Computed values

compound; space group; theory; result
ZnMgS2; I-42d, tetragonal; GW (G0W0 from r²SCAN); "theoretical widest gap near the Fermi level 4.209 eV; theoretical gap between filled and empty levels 4.209 eV"
Al5P4Sb; Imm2, orthorhombic; LDA; theoretical band gap 0.47 eV